Computed values

amorphous In-Zn oxide (In:Zn = 1:5), O atom (neighbours Zn at 1.96 Å (which has 4 O), Zn at 1.97 Å (4 O), Zn at 2.08 Å (4 O), Zn at 2.18 Å (3 O); 2.72 Å from the defect) at an O vacancy (charge 0; the missing O was bonded to 4 Zn; nearest metals Zn at 1.4 Å, Zn at 1.7 Å, Zn at 2.1 Å, Zn at 2.5 Å and Zn at 3.6 Å), 1 eV broadening, energy scale calibrated to ZnO's measured peak / r2SCAN with half a core hole (remark: such values missed their lab check; a learned potential made the glass) / O K-edge onset energy (σ = 0.25 Mb) 531.46 eV / E_centroid (O K-edge XAS, 528–548 eV) 538.36 eV / location of the 1st of 2 maxima in the O K-edge absorption cross-section 534.4 eV / O K-edge photoabsorption peak location (no. 2 of 2) 542.3 eV
low-density amorphous InGaZnO₄ (5.53 g/cm³), O atom (neighbours Ga at 1.83 Å (which has 5 O), In at 2.12 Å (6 O), In at 2.13 Å (5 O)), no defects, quench #6, broadening = 1 eV, energy calibrated to expt. ZnO peak / r2SCAN with half a core hole (remark: such values missed their lab check; a learned potential made the glass) / O K-edge onset energy (σ = 0.25 Mb) 531.89 eV / E_centroid (O K-edge XAS, 528–548 eV) 538.82 eV / location of the 1st of 3 maxima in the O K-edge absorption cross-section 534.9 eV / O K-edge photoabsorption peak location (no. 2 of 3) 538.4 eV / photon energy at the 3rd of 3 O K-edge absorption maxima 540.4 eV
amorphous In-Zn mixed oxide with a molar In-to-Zn ratio of 2:1, O atom (of a hydroxyl; neighbours Zn at 1.99 Å (which has 4 O), In at 2.30 Å (6 O), In at 2.46 Å (6 O); H at 0.983 Å; 0.98 Å from the defect) at interstitial H (charge +1; as a hydroxyl; nearest metals Zn at 2.4 Å, Zn at 2.6 Å, In at 2.7 Å, In at 2.9 Å and In at 2.9 Å), spectrum broadened by 1 eV, photon energies calibrated using the experimental ZnO peak / r2SCAN with half a core hole (remark: such values missed their lab check; a learned potential made the glass) / O K-edge onset energy (σ = 0.25 Mb) 533.09 eV / E_centroid (O K-edge XAS, 528–548 eV) 539.84 eV / location of the 1st of 2 maxima in the O K-edge absorption cross-section 535.1 eV / O K-edge photoabsorption peak location (no. 2 of 2) 539.0 eV
non-crystalline In–Ga–Zn oxide with [In]:[Ga]:[Zn] = 4:1:1, O atom (neighbours In at 2.12 Å (which has 6 O), In at 2.16 Å (6 O), In at 2.17 Å (6 O), In at 2.26 Å (5 O)), no defects, quench #5, broadening = 1 eV, energy calibrated to expt. ZnO peak / r2SCAN with half a core hole (remark: such values missed their lab check; a learned potential made the glass) / O K-edge onset energy (σ = 0.25 Mb) 531.53 eV / E_centroid (O K-edge XAS, 528–548 eV) 538.34 eV / location of the 1st of 2 maxima in the O K-edge absorption cross-section 533.3 eV / O K-edge photoabsorption peak location (no. 2 of 2) 538.9 eV
amorphous In-Ga mixed oxide with a molar In-to-Ga ratio of 1:2, O atom (neighbours Ga at 1.78 Å (which has 4 O), In at 1.97 Å (4 O); 2.92 Å from the defect) at an O vacancy (charge 0; the missing O was bonded to 2 In and 1 Ga; nearest metals In at 1.8 Å, Ga at 1.8 Å, In at 2.5 Å, Ga at 3.6 Å and Ga at 3.6 Å), spectrum broadened by 1 eV, photon energies calibrated using the experimental ZnO peak / r2SCAN with a full core hole (remark: such values missed their lab check; a learned potential made the glass) / O K-edge onset energy (σ = 0.25 Mb) 530.20 eV / E_centroid (O K-edge XAS, 528–548 eV) 538.33 eV / location of the 1st of 4 maxima in the O K-edge absorption cross-section 530.8 eV / O K-edge photoabsorption peak location (no. 2 of 4) 534.4 eV / photon energy at the 3rd of 4 O K-edge absorption maxima 538.2 eV / photon energy of the 4th of 4 absorption maxima at the oxygen K edge 541.0 eV
non-crystalline In–Ga–Zn oxide with [In]:[Ga]:[Zn] = 5:1:6, O atom (neighbours Zn at 2.03 Å (which has 5 O), In at 2.06 Å (5 O), In at 2.14 Å (5 O), In at 2.34 Å (6 O)), no defects, quench #5, broadening = 1 eV, energy calibrated to expt. ZnO peak / r2SCAN with half a core hole (remark: such values missed their lab check; a learned potential made the glass) / O K-edge onset energy (σ = 0.25 Mb) 531.66 eV / E_centroid (O K-edge XAS, 528–548 eV) 538.43 eV / location of the 1st of 2 maxima in the O K-edge absorption cross-section 534.2 eV / O K-edge photoabsorption peak location (no. 2 of 2) 538.9 eV
amorphous In-Ga-Zn oxide (In:Ga:Zn = 1:1:4), O atom (neighbours Ga at 1.82 Å (which has 5 O), Zn at 1.91 Å (4 O), In at 2.10 Å (6 O)), defect-free, quenched sample 6, 1 eV broadening, energy scale calibrated to ZnO's measured peak / LAK with a full core hole on r2SCAN geometries (remark: such values missed their lab check; a learned potential made the glass) / O K-edge onset energy (σ = 0.25 Mb) 532.08 eV / E_centroid (O K-edge XAS, 528–548 eV) 538.69 eV / location of the 1st of 3 maxima in the O K-edge absorption cross-section 533.9 eV / O K-edge photoabsorption peak location (no. 2 of 3) 537.6 eV / photon energy at the 3rd of 3 O K-edge absorption maxima 545.1 eV
amorphous Ga-Zn mixed oxide with a molar Ga-to-Zn ratio of 1:5, O atom (neighbours Ga at 1.82 Å (which has 4 O), Zn at 1.97 Å (4 O), Zn at 2.04 Å (4 O), Zn at 2.07 Å (4 O)), no defects, quench #5, broadening = 1 eV, energy calibrated to expt. ZnO peak / r2SCAN with half a core hole (remark: such values missed their lab check; a learned potential made the glass) / O K-edge onset energy (σ = 0.25 Mb) 532.70 eV / E_centroid (O K-edge XAS, 528–548 eV) 539.02 eV / position of the only O K-edge absorption peak 537.9 eV
amorphous In-Ga mixed oxide with a molar In-to-Ga ratio of 1:5, O atom (neighbours Ga at 1.82 Å (which has 4 O), Ga at 1.97 Å (5 O), In at 2.19 Å (5 O)), no defects, quench #4, broadening = 1 eV, energy calibrated to expt. ZnO peak / r2SCAN with half a core hole (remark: such values missed their lab check; a learned potential made the glass) / O K-edge onset energy (σ = 0.25 Mb) 531.91 eV / E_centroid (O K-edge XAS, 528–548 eV) 538.70 eV / location of the 1st of 4 maxima in the O K-edge absorption cross-section 533.5 eV / O K-edge photoabsorption peak location (no. 2 of 4) 535.5 eV / photon energy at the 3rd of 4 O K-edge absorption maxima 539.6 eV / photon energy of the 4th of 4 absorption maxima at the oxygen K edge 543.7 eV
amorphous Ga-Zn oxide (Ga:Zn = 1:1), O atom (of a hydroxyl; neighbours Ga at 1.85 Å (which has 4 O), Zn at 1.97 Å (4 O); H at 0.984 Å; 0.98 Å from the defect) at interstitial H (charge +1; as a hydroxyl; nearest metals Ga at 2.4 Å, Zn at 2.5 Å, Ga at 2.6 Å, Zn at 3.1 Å and Zn at 3.1 Å), 1 eV broadening, energy scale calibrated to ZnO's measured peak / r2SCAN with a full core hole (remark: such values missed their lab check; a learned potential made the glass; includes a lasting rearrangement of the glass) / O K-edge onset energy (σ = 0.25 Mb) 533.83 eV / E_centroid (O K-edge XAS, 528–548 eV) 539.70 eV / position of the only O K-edge absorption peak 538.8 eV
non-crystalline In–Ga–Zn oxide with [In]:[Ga]:[Zn] = 1:3:6, O atom (of a hydroxyl; neighbours Zn at 2.05 Å (which has 4 O), Zn at 2.06 Å (4 O), Zn at 2.09 Å (4 O); H at 1.005 Å; 1.0 Å from the defect) at interstitial H (charge +1; as a hydroxyl; nearest metals Zn at 2.3 Å, Zn at 2.4 Å, Zn at 2.8 Å, Zn at 2.9 Å and In at 2.9 Å), spectrum broadened by 1 eV, photon energies calibrated using the experimental ZnO peak / r2SCAN with half a core hole (remark: such values missed their lab check; a learned potential made the glass) / O K-edge onset energy (σ = 0.25 Mb) 533.60 eV / E_centroid (O K-edge XAS, 528–548 eV) 540.16 eV / location of the 1st of 3 maxima in the O K-edge absorption cross-section 537.0 eV / O K-edge photoabsorption peak location (no. 2 of 3) 540.2 eV / photon energy at the 3rd of 3 O K-edge absorption maxima 545.7 eV
amorphous In-Ga mixed oxide with a molar In-to-Ga ratio of 2:1, O atom (neighbours Ga at 2.00 Å (which has 5 O), In at 2.09 Å (5 O), In at 2.16 Å (6 O), In at 2.44 Å (7 O)), no defects, quench #2, broadening = 1 eV, energy calibrated to expt. ZnO peak / r2SCAN with a full core hole (remark: such values missed their lab check; a learned potential made the glass) / O K-edge onset energy (σ = 0.25 Mb) 531.63 eV / E_centroid (O K-edge XAS, 528–548 eV) 538.63 eV / location of the 1st of 3 maxima in the O K-edge absorption cross-section 533.8 eV / O K-edge photoabsorption peak location (no. 2 of 3) 539.7 eV / photon energy at the 3rd of 3 O K-edge absorption maxima 545.4 eV
amorphous In-Zn mixed oxide with a molar In-to-Zn ratio of 5:1, O atom (neighbours In at 2.16 Å (which has 6 O), In at 2.16 Å (6 O), In at 2.18 Å (6 O)), no defects, quench #5, broadening = 1 eV, energy calibrated to expt. ZnO peak / r2SCAN with a full core hole (remark: such values missed their lab check; a learned potential made the glass) / O K-edge onset energy (σ = 0.25 Mb) 530.80 eV / E_centroid (O K-edge XAS, 528–548 eV) 537.96 eV / location of the 1st of 2 maxima in the O K-edge absorption cross-section 532.6 eV / O K-edge photoabsorption peak location (no. 2 of 2) 537.3 eV
non-crystalline In–Ga–Zn oxide with [In]:[Ga]:[Zn] = 1:1:2, O atom (of a hydroxyl; neighbours Zn at 1.99 Å (which has 4 O), In at 2.27 Å (6 O), In at 2.36 Å (6 O); H at 0.967 Å; 0.97 Å from the defect) at interstitial H (charge +1; as a hydroxyl; nearest metals Zn at 2.4 Å, In at 2.6 Å, In at 2.7 Å, Zn at 2.9 Å and Zn at 3.0 Å), spectrum broadened by 1 eV, photon energies calibrated using the experimental ZnO peak / r2SCAN with half a core hole (remark: such values missed their lab check; a learned potential made the glass) / O K-edge onset energy (σ = 0.25 Mb) 533.44 eV / E_centroid (O K-edge XAS, 528–548 eV) 539.96 eV / location of the 1st of 4 maxima in the O K-edge absorption cross-section 535.6 eV / O K-edge photoabsorption peak location (no. 2 of 4) 540.0 eV / photon energy at the 3rd of 4 O K-edge absorption maxima 542.3 eV / photon energy of the 4th of 4 absorption maxima at the oxygen K edge 546.2 eV
amorphous Ga-Zn mixed oxide with a molar Ga-to-Zn ratio of 2:1, O atom (neighbours Ga at 1.86 Å (which has 4 O), Ga at 1.90 Å (5 O), Ga at 2.04 Å (5 O); 3.81 Å from the defect) at an O vacancy (charge 0; the missing O was bonded to 3 Ga; nearest metals Ga at 1.4 Å, Ga at 1.6 Å, Ga at 2.3 Å, Zn at 3.2 Å and Ga at 3.3 Å), spectrum broadened by 1 eV, photon energies calibrated using the experimental ZnO peak / r2SCAN with a full core hole (remark: such values missed their lab check; a learned potential made the glass) / O K-edge onset energy (σ = 0.25 Mb) 532.45 eV / E_centroid (O K-edge XAS, 528–548 eV) 538.73 eV / location of the 1st of 3 maxima in the O K-edge absorption cross-section 534.8 eV / O K-edge photoabsorption peak location (no. 2 of 3) 540.8 eV / photon energy at the 3rd of 3 O K-edge absorption maxima 545.7 eV
non-crystalline In–Ga–Zn oxide with [In]:[Ga]:[Zn] = 10:1:1, O atom (neighbours In at 2.15 Å (which has 5 O), In at 2.15 Å (5 O), In at 2.16 Å (5 O), In at 2.26 Å (6 O)), no defects, quench #5, broadening = 1 eV, energy calibrated to expt. ZnO peak / LAK with a full core hole on r2SCAN geometries (remark: such values missed their lab check; a learned potential made the glass) / O K-edge onset energy (σ = 0.25 Mb) 531.78 eV / E_centroid (O K-edge XAS, 528–548 eV) 538.25 eV / location of the 1st of 2 maxima in the O K-edge absorption cross-section 533.9 eV / O K-edge photoabsorption peak location (no. 2 of 2) 538.7 eV
non-crystalline In–Ga–Zn oxide with [In]:[Ga]:[Zn] = 1:4:1, O atom (of a hydroxyl; neighbours Ga at 1.91 Å (which has 5 O), In at 2.22 Å (5 O), Ga at 2.30 Å (5 O); H at 1.022 Å; 1.02 Å from the defect) at interstitial H (charge +1; as a hydroxyl; nearest metals Ga at 2.3 Å, In at 2.5 Å, In at 2.5 Å, Ga at 2.6 Å and Ga at 2.8 Å), spectrum broadened by 1 eV, photon energies calibrated using the experimental ZnO peak / LAK with a full core hole on r2SCAN geometries (remark: such values missed their lab check; a learned potential made the glass) / O K-edge onset energy (σ = 0.25 Mb) 533.76 eV / E_centroid (O K-edge XAS, 528–548 eV) 539.53 eV / location of the 1st of 2 maxima in the O K-edge absorption cross-section 535.4 eV / O K-edge photoabsorption peak location (no. 2 of 2) 539.8 eV
amorphous In-Ga-Zn oxide (In:Ga:Zn = 3:1:1), O atom (neighbours Zn at 1.96 Å (which has 3 O), Ga at 1.97 Å (5 O), In at 2.26 Å (6 O), In at 2.28 Å (5 O)), defect-free, quenched sample 8, 1 eV broadening, energy scale calibrated to ZnO's measured peak / LAK with a full core hole on r2SCAN geometries (remark: such values missed their lab check; a learned potential made the glass) / O K-edge onset energy (σ = 0.25 Mb) 531.91 eV / E_centroid (O K-edge XAS, 528–548 eV) 538.42 eV / location of the 1st of 2 maxima in the O K-edge absorption cross-section 533.7 eV / O K-edge photoabsorption peak location (no. 2 of 2) 539.3 eV
non-crystalline In–Ga–Zn oxide with [In]:[Ga]:[Zn] = 2:2:1, mean spectrum of 8 random O atoms, no defects, quench #6, broadening = 1 eV, energy calibrated to expt. ZnO peak / r2SCAN with a full core hole (remark: such values missed their lab check; a learned potential made the glass) / O K-edge onset energy (σ = 0.25 Mb) 531.92 eV / E_centroid (O K-edge XAS, 528–548 eV) 538.57 eV / location of the 1st of 2 maxima in the O K-edge absorption cross-section 534.0 eV / O K-edge photoabsorption peak location (no. 2 of 2) 538.1 eV
amorphous Ga-Zn mixed oxide with a molar Ga-to-Zn ratio of 5:1, O atom (neighbours Ga at 1.93 Å (which has 4 O), Ga at 1.95 Å (5 O), Ga at 1.95 Å (3 O), Zn at 2.37 Å (6 O); 2.67 Å from the defect) at an O vacancy (charge 0; the missing O was bonded to 3 Ga; nearest metals Ga at 1.5 Å, Ga at 1.6 Å, Ga at 2.8 Å, Ga at 3.1 Å and Ga at 3.7 Å), spectrum broadened by 1 eV, photon energies calibrated using the experimental ZnO peak / LAK with a full core hole on r2SCAN geometries (remark: such values missed their lab check; a learned potential made the glass) / O K-edge onset energy (σ = 0.25 Mb) 532.81 eV / E_centroid (O K-edge XAS, 528–548 eV) 538.56 eV / location of the 1st of 3 maxima in the O K-edge absorption cross-section 534.3 eV / O K-edge photoabsorption peak location (no. 2 of 3) 537.3 eV / photon energy at the 3rd of 3 O K-edge absorption maxima 539.7 eV
amorphous In-Ga mixed oxide with a molar In-to-Ga ratio of 1:1, O atom (neighbours In at 2.04 Å (which has 5 O), In at 2.10 Å (6 O), In at 2.11 Å (6 O)), no defects, quench #5, broadening = 1 eV, energy calibrated to expt. ZnO peak / LAK with a full core hole on r2SCAN geometries (remark: such values missed their lab check; a learned potential made the glass) / O K-edge onset energy (σ = 0.25 Mb) 531.63 eV / E_centroid (O K-edge XAS, 528–548 eV) 538.35 eV / location of the 1st of 3 maxima in the O K-edge absorption cross-section 533.3 eV / O K-edge photoabsorption peak location (no. 2 of 3) 537.9 eV / photon energy at the 3rd of 3 O K-edge absorption maxima 546.1 eV
non-crystalline In–Ga–Zn oxide with [In]:[Ga]:[Zn] = 4:2:3, O atom (of a hydroxyl; neighbours In at 2.13 Å (which has 5 O), Zn at 2.16 Å (4 O), In at 2.22 Å (5 O); H at 0.976 Å; 0.98 Å from the defect) at interstitial H (charge +1; as a hydroxyl; nearest metals In at 2.6 Å, In at 2.7 Å, Zn at 2.9 Å, In at 3.2 Å and In at 3.3 Å), spectrum broadened by 1 eV, photon energies calibrated using the experimental ZnO peak / r2SCAN with half a core hole (remark: such values missed their lab check; a learned potential made the glass) / O K-edge onset energy (σ = 0.25 Mb) 533.27 eV / E_centroid (O K-edge XAS, 528–548 eV) 540.12 eV / location of the 1st of 3 maxima in the O K-edge absorption cross-section 534.9 eV / O K-edge photoabsorption peak location (no. 2 of 3) 539.4 eV / photon energy at the 3rd of 3 O K-edge absorption maxima 544.0 eV
non-crystalline In–Ga–Zn oxide with [In]:[Ga]:[Zn] = 2:1:1, O atom (neighbours Zn at 1.89 Å (which has 4 O), Zn at 1.89 Å (4 O), In at 2.06 Å (5 O)), no defects, quench #7, broadening = 1 eV, energy calibrated to expt. ZnO peak / r2SCAN with a full core hole (remark: such values missed their lab check; a learned potential made the glass) / O K-edge onset energy (σ = 0.25 Mb) 531.63 eV / E_centroid (O K-edge XAS, 528–548 eV) 538.64 eV / location of the 1st of 2 maxima in the O K-edge absorption cross-section 535.0 eV / O K-edge photoabsorption peak location (no. 2 of 2) 537.6 eV
non-crystalline In–Ga–Zn oxide with [In]:[Ga]:[Zn] = 2:3:1, O atom (neighbours Ga at 1.82 Å (which has 4 O), Ga at 1.84 Å (4 O), In at 2.25 Å (6 O)), no defects, quench #3, broadening = 1 eV, energy calibrated to expt. ZnO peak / r2SCAN with a full core hole (remark: such values missed their lab check; a learned potential made the glass) / O K-edge onset energy (σ = 0.25 Mb) 532.48 eV / E_centroid (O K-edge XAS, 528–548 eV) 538.60 eV / location of the 1st of 2 maxima in the O K-edge absorption cross-section 535.1 eV / O K-edge photoabsorption peak location (no. 2 of 2) 537.9 eV